β-cadmium(II) hydroxide / r2SCAN+rVV10 / net magnetization: 0.00 μB per atom
Na2HoMoO4(PO4) in Ibca, orthorhombic / r2SCAN (remark: 4f moments left out) / net magnetization: 0.00 μB per atom
K5CuAs2 in P6_3/mmc, hexagonal / r2SCAN+rVV10 / mass density: 2.60 g/cc / decomposition energy ΔE_d (compound minus competing phases): -3 meV atom⁻¹ / cohesion energy: 2.32 eV per atom
Mg4TeO7 in F-43m, cubic / HSE06 / enthalpy of formation: -2.06 eV per atom
NbGe32Si31 in P-43m, cubic / r2SCANh / mass density: 3.98 g/cc / decomposition energy ΔE_d (compound minus competing phases): 80 meV atom⁻¹
Ti2Pd9Bi in P4/mmm, tetragonal, temperature: 1200 / PET-MAD / difference between the highest and lowest coefficients of linear thermal expansion along the lattice axes over 300–1200 K, from molecular dynamics with a universal machine-learning interatomic potential: 1.7 ppm/K
MgZn15O16 in Cm, monoclinic / B3LYP / mass density: 5.34 g/cc / decomposition energy ΔE_d (compound minus competing phases): 1 meV atom⁻¹
spinel zinc rhodium oxide / DD-r2SCANH with spin-orbit coupling / theoretical energy band gap: 2.83 eV [expt.: optical gap = 2.1 eV (absorption onset, p-type)]